Simulation summary

Within r2SCAN on r2SCAN+rVV10 geometries, reacted Hf(NMe2)4 (split into C6H17HfN3 (on N and Si), H (on N) and C2H6N (on Si)) on clean β-Si3N4(10-10) surface (coverage 0.76 per nm²) (remark: other products may be lower) is found to have a shift of the vacuum level by the adsorbate (relative to the adsorbate-free surface) of -1.89 eV.
The adsorbed product of the step O-Si(OMe)3* + H2O → O-Si(OH)(OMe)2* + MeOH (earlier: Si(OMe)4 binds at O-H and loses OMe as MeOH) on non-crystalline SiO2 carrying 4.1 OH per nm² of surface (coverage 0.69 per nm²) was studied in r2SCAN on r2SCAN+rVV10 geometries (remark: one small patch, and a learned potential made the glass; the surface is metastable, as it has a lower form; the product may have lower forms), where its shift of the vacuum level by the adsorbate (relative to the adsorbate-free surface) equals 0.12 eV.
Within r2SCAN on r2SCAN+rVV10 geometries, intact adsorbed Cl2 on clean m-HfO2(001) (coverage 0.95 per nm²) (remark: the surface is metastable, as it has a lower form; partly dissociated, with a bond stretched by over 18%; at best metastable, as a reacted form is lower; a bond of the surface opens) is found to have a shift of the vacuum level by the adsorbate (relative to the adsorbate-free surface) of 0.07 eV.
Within r2SCAN on r2SCAN+rVV10 geometries, intact adsorbed Ir(acac)3 on surface-hydroxylated (0001) α-Al2O3 (areal density of bridging OH = 15.3 nm⁻²) (coverage 0.73 per nm²) is found to have a shift of the vacuum level by the adsorbate (relative to the adsorbate-free surface) of 0.01 eV.
Intact adsorbed PH3 on p(2×2) asymmetric-dimer phase of clean Si0.5Ge0.5(100) (coverage 0.82 per nm²) was studied in r2SCAN on r2SCAN+rVV10 geometries (remark: one random arrangement of the alloy), where its shift of the vacuum level by the adsorbate (relative to the adsorbate-free surface) equals -0.70 eV.
The adsorbed product of the step O-Hf(NMe2)3* + H2O → O-Hf(NMe2)2(OH)* + HNMe2 (earlier: Hf(NMe2)4 binds at O-H and loses NMe2 as HNMe2) on hydroxylated monoclinic ZrO2(001), with 7.5 bridging OH per nm² (coverage 0.93 per nm²) was studied in r2SCAN on r2SCAN+rVV10 geometries (remark: the product may have lower forms), where its shift of the vacuum level by the adsorbate (relative to the adsorbate-free surface) equals -0.31 eV.
Intact adsorbed SiHMe3 on bare TiO2 anatase (101) surface (coverage 0.86 per nm²) was studied in r2SCAN on r2SCAN+rVV10 geometries, where its shift of the vacuum level by the adsorbate (relative to the adsorbate-free surface) equals -0.61 eV.
Within r2SCAN on r2SCAN+rVV10 geometries, the adsorbed product of the step O-H* + Ti(OiPr)4 → O-Ti(OiPr)3* + iPrOH on Ge(100)-(2×1), with one OH and one H on each dimer, and every OH on the same side of the row (coverage 0.78 per nm²) (remark: the product may have lower forms) is found to have a shift of the vacuum level by the adsorbate (relative to the adsorbate-free surface) of -0.41 eV.
The adsorbed product of the step O-H* + ZnEt2 → O-ZnEt* + C2H6 on GaAs(110) with 1 ML of OH on Ga and 1 ML of H on As (1 ML = one per top-layer atom of that element) (coverage 0.74 per nm²) was studied in r2SCAN on r2SCAN+rVV10 geometries (remark: the surface is metastable, as it has a lower form; the product may have lower forms), where its shift of the vacuum level by the adsorbate (relative to the adsorbate-free surface) equals 0.03 eV.
Intact adsorbed H2S on hydroxylated wurtzite ZnO(0001) surface with 5.6 OH per nm² in bridge sites (coverage 0.92 per nm²) was studied in r2SCAN on r2SCAN+rVV10 geometries (remark: the slab has an unscreened polarization field; at best metastable, as a reacted form is lower; a bond of the surface opens), where its shift of the vacuum level by the adsorbate (relative to the adsorbate-free surface) equals 0.74 eV.